Computed values

Crystal & Space group & Case & Functional & Remark & Result & experiment \\
\hline
CuNiZn$_{2}$ & P4/mmm, #123 & - & HSE06 hybrid DFT & - & calculated bandgap 0.00 eV & - \\
GaIn$_{4}$BSb$_{6}$ & C222, #21 & - & DFT-LDA & - & calculated bandgap 0.00 eV & - \\
Y$_{2}$MgB$_{6}$ & P6/mmm, #191 & - & r²SCAN+SOC & - & density of electronic states g(E) within roughly 0.2 eV on either side of the Fermi level 0.287 states/eV per atom & - \\
ZnSr$_{2}$ & I4/mmm, #139 & - & HSE06 hybrid DFT & - & mean atomic volume 38.8 Å³/atom & - \\
chalcopyrite ZnGeP$_{2}$ & - & - & HSE06 hybrid DFT & - & calculated bandgap 1.91 eV & band gap = 2.2 eV (chalcopyrite, 0 K, direct) \\
GaAl$_{3}$Fe$_{2}$ & C2, #5 & - & PBEsol+SOC & - & calculated E$_{g}$^dir 0.636 eV & - \\
SnGaMn & I4mm, #107 & - & DFT (PBEsol) & not the ground state & c$_{12}$ 102.7 GPa; c$_{13}$ 50.84 GPa; c$_{33}$ 99.02 GPa; c$_{44}$ 75.35 GPa; maximum spin magnetic moment on a single atom 1.840 μB; Hill-averaged Poisson ratio 0.284 & - \\
Ag$_{2}$Y & I4/mmm, #139 & - & optB88-vdW & without LO-TO splitting & highest phonon wavenumber at q = 0 (without LO–TO splitting) 165 cm-1 & - \\
Cu$_{4}$MnMgSi$_{2}$S$_{8}$ & Pm, #6 & - & DFT (PBEsol) & - & net magnetic moment μ 0.31 μB per atom & - \\
Mo & Im$\bar{3}$m, #229 & under biaxial strain of +1.6% in the (111) plane, other dimensions fixed & PET-OMAD-S (machine-learned potential) & - & strain energy per atom 13.37 meV/atom; avg. in-plane stress (+ = tension) 8.441 GPa & - \\
Zn$_{2}$ZrMg & Fm$\bar{3}$m, #225 & - & DFT (PBEsol) & - & density of electronic states g(E) within roughly 0.2 eV on either side of the Fermi level 0.318 states/eV per atom; mean magnitude of the group velocity on the Fermi surface 5.451 10⁵ m/s; direction-averaged Drude plasma frequency 4.093 eV; mean ρ$_{0}$ × λ over crystal directions 19.36 10⁻¹⁶ Ω m² & - \\
Mg2In3GaO8 & R-3m & - & HSE06 hybrid DFT & - & calculated bandgap 3.63 eV & - \\
PdNiMg$_{2}$ & Fm$\bar{3}$m, #225 & - & vdW-DF-C09 & - & E$_{f}$ -0.39 eV/atom & - \\
In$_{3}$Ba$_{2}$Ge & R$\bar{3}$m, #166 & - & DFT-LDA & without LO-TO splitting & highest phonon wavenumber at q = 0 (without LO–TO splitting) 169 cm-1 & - \\
TaMoN & P4/nmm & - & SevenNet-0 (machine-learned potential) & - & minimum optical phonon frequency ω$_{min}$ at the Γ point (imaginary modes negative) 83.90 cm-1 & - \\
XeF2 & I4/mmm & at 2 GPa & vdW-DF3-opt1 & without LO-TO splitting & highest phonon wavenumber at q = 0 (without LO–TO splitting) 479 cm-1 & - \\